Calculated properties

Within DFT-HSE06, the tetragonal (P42/nmc) phase of ZrO₂ doped with Eu on 12.5% of cation sites, with 3.12% of the O sites vacant for charge compensation (0 GPa, Zr₂₈Eu₄O₆₂ quasirandom supercell, single configuration) (remark: not checked against measurements; the tetragonal cell is distorted, and is tetragonal only on average) is found to have a shortest lattice parameter of the pseudocubic cell of 5.142 Å, a bpc (apc ≤ bpc ≤ cpc) of 5.143 Å and a longest pseudocubic lattice constant of 5.170 Å.
Within DFT-r2SCAN, substitutional gallium on an zirconium site in a-Ru₅₀Zr₅₀ (avg. over sites) (remark: a learned potential made the glass) is found to have a QB(Ga) of -0.02 e, a volume assigned to gallium by Bader partitioning of the charge density of 15.8 Å3, a local magnetic moment of Ga of 0 μB and a separation of the gallium atom from its closest neighbor of 2.63 Å.
A C atom (bonded to 3 H and C; one of 2 alike) of gaseous isobutene (isolated molecule) was studied in CCSD(T) with a fixed core hole on r2SCAN+rVV10 geometries, where its XPS chemical shift of C 1s vs. C bonded to 4 H in CH₄(g) equals -0.13 eV.
Within DFT-HSE06, Mg on Ga's site next to Se on As's site in zinc-blende GaAs (space group F-43m) (in its lowest form at each charge) is found to have an algebraically smallest eigenvalue of Pij, the elastic dipole tensor, in the 0 charge state (positive if the crystal expands) of 3.3 eV, a middle principal value of the elastic dipole tensor Pij at q = 0 (positive = expands the crystal) of 4.2 eV and a P1 in the 0 charge state (elastic dipole principal values ordered P1 ≥ P2 ≥ P3, positive for dilatation of the crystal) of 4.2 eV.
Within r2SCAN+rVV10//rev-vdW-DF2, *(CH₃)₃CNH₂ → *(CH₃)₃CNH + *H on Mo(110) predosed with fluorine to 10.7 atoms nm⁻² (1.12 nm² of surface per periodic cell) (remark: the same calculation in rev-vdW-DF2 missed its lab check on clean surfaces' barriers; the layer has a lower arrangement that the search missed; the layer rearranges into a higher form than its reference, and a lower one may exist; any barrier to entering the layer is left out) is found to have a saddle-point energy with respect to the gaseous reactant of -0.58 eV.
The Au interstitial in wurtzite CdS was studied in HSE06 + a hydrogenic model with r2SCAN's band mass (remark: a lower state may be missing; spin-orbit coupling matters here, and is left out; less sure for a partly filled d or f shell; this method missed its lab check), where its transition level ε(+/0) measured from the VBM equals 2.20 eV and its transition level ε(+/0) measured down from the CBM equals 0.03 eV.
Within DFT-r2SCAN, one Cl atom captured by the B monovacancy in hexagonal ZrB₂ (space group P6/mmm, #191) (Cl adjacent to 3 B and 6 Zr) (remark: not checked against measurements) is found to have an interstitial Cl–vacancy binding energy without zero-point correction (positive = attractive) of 6.37 eV and a binding energy Eb between the vacancy and the Cl interstitial (zero-point vibrations included, positive if binding is favourable) of 6.42 eV.
an excess Re atom in non-crystalline W₃₉Si₂₃N₃₈ (initially placed in the largest voids and relaxed, averaged over sites) was studied in PBEsol on r2SCAN geometries (remark: the same calculation in r2SCAN missed its lab check; a learned potential made the glass; the glass settled further at some sites; single hops understate the barrier to diffusion), where its minimum migration energy for one hop equals 1.59 eV and its solution energy at the saddle point of the lowest-barrier hop, relative to bulk Re equals 2.13 eV.
Within transition-state theory with Eckart tunneling on r2SCAN-D4//ωB97X-D3(BJ), the gas-phase reaction Ru(acac)2(CO) + SiH3NHSiH3 → RuH(N(SiH3)2)(acac)2(CO) (second reactant: a molecular model of an imide bridge; surface modeled: silicon nitride; acac: acetylacetonate) (remark: not checked against measurements) is found to have a log10 of the high-pressure-limit rate constant (cm³ molecule⁻¹ s⁻¹) at 100 °C of -28.5, a log10 of the high-pressure-limit rate constant (cm³ molecule⁻¹ s⁻¹) at 200 °C of -25.9, a log10 of the high-pressure-limit rate constant (cm³ molecule⁻¹ s⁻¹) at 300 °C of -24.2 and a log10 of the high-pressure-limit rate constant (cm³ molecule⁻¹ s⁻¹) at 400 °C of -22.9.
The reaction Al-O-H* + AlMe3 → Al-O-AlMe2* + CH4 (next cycle's ligand exchange; following O-H* + AlMe3 → O-AlMe2* + CH4 and then O-AlMe2* + H2O → O-AlMe(OH)* + CH4 and then O-AlMe(OH)* + H2O → O-Al(OH)2* + CH4; the grafted Al is bonded to one O and one OH of the surface) on (101) surface of α-cristobalite SiO₂ with 4.9 Q³ silanols per nm² (calculated in a cell of 1.63 square nanometers) was studied in r2SCAN+rVV10 (remark: not checked against measurements; the reference surface relaxed to a lower form; the starting fragment isn't quite the equation's), where its energy change on reactant adsorption (adsorbed minus separated) equals -1.63 eV, its ΔE_rxn (separated reactants → separated products) equals -1.52 eV, its overall reaction energy at the most favourable site found (isolated reactants → isolated products) equals -1.92 eV, its pre-desorption reaction energy E_rxn (vs. separated reactants) equals -1.78 eV and its desorption energy of the gas-phase product equals 0.26 eV.
Within LAK on r2SCAN geometries, a Zn atom (bonded to 4 O at 1.92 to 2.07 Å) in amorphous InGaZnO_x (In/Ga/Zn molar ratio 1/4/1) (pristine, quenched model 6) (remark: such values missed their lab check; a learned potential made the glass) is found to have a C_Q(⁶⁷Zn) of -20.9 MHz.
Within DFT-r2SCAN, interstitial O near the interface of non-crystalline Al₂O₃ on β-Ga₂O₃(2̄01) (3.1 Å into the amorphous Al2O3 from interface 1, bonded to 2 Al + 1 O at charge +2, bonded to 3 Al at charge -2, Fermi level at the VBM of β-Ga2O3, against O2 molecules) (remark: one site in one model; not checked against measurements) is found to have a formation energy, charge state 0 of 1.29 eV and a formation energy, charge state -2 of 5.30 eV.
Within r2SCAN+rVV10, zinc blende AlN with P on 4.17% of the anion sites (stress-free, Al48P2N46 cell) is found to have an effective coordination number of aluminum of 3.9, an average bond distance of Al to its bonded neighbors of 1.903 Å, an effective coordination number of nitrogen of 4.0, an average bond distance of N to its bonded neighbors of 1.899 Å, an effective coordination number of phosphorus of 4.0 and an average bond distance of P to its bonded neighbors of 2.197 Å.
Within LAK on r2SCAN geometries, an O atom (bonded to 3 In and 1 Zn; 2.80 Å from the defect) at an O vacancy (charge +2; the missing O was bonded to 2 In and 1 Ga; nearest metals Ga at 2.2 Å, In at 2.3 Å, In at 2.4 Å, Zn at 3.0 Å and In at 3.0 Å) in amorphous In-Ga-Zn oxide (In:Ga:Zn = 4:1:1) (remark: such values missed their lab check; a learned potential made the glass; includes a lasting rearrangement of the glass) is found to have a ¹⁷O C_Q of -2.71 MHz.
Si–P bond cleavage of the SiF₃–PH₂ cluster (P-doped Si model) by HF₂⁻ in water (associative pathway, 3 additional explicit waters, etchant concentration 1 mol/L) was studied in LC-ωPBE-D3(BJ)/SMD//B3LYP-D4 (remark: this method missed its lab check), where its G_rel of the reactant complex (RC) at 25 °C, with the infinitely separated reactants set to zero equals 34.6 kJ/mol, its Gibbs energy change from the separated reactants to the first intermediate (adduct) at 25 °C equals -12.7 kJ/mol, its Gibbs free energy of TS2 (Si–F bond formation with H transfer) relative to the separated reactants at 25 °C equals 11.1 kJ/mol, its Gibbs free energy of the second intermediate (adduct) relative to the separated reactants at 25 °C equals -8.1 kJ/mol, its relative free energy of TS3 (2 H transfers, 25 °C, isolated reactants = 0) equals -4.8 kJ/mol and its G(INT3, adduct) − G(separated reactants) at 25 °C equals -94.8 kJ/mol.
Within r2SCAN+rVV10 on rescaled r2SCAN geometries, interstitial Br in Ti2N (space group P42/mnm) (under 1 bar each of HBr and H2, if no compound forms) (remark: not checked against measurements) is found to have a log₁₀ solubility of Br (Br/host atomic ratio) at 100 °C of -62.4, a log₁₀ solubility of Br (Br/host atomic ratio) at 400 °C of -36.9 and a log₁₀ solubility of Br (Br/host atomic ratio) at 800 °C of -25.0.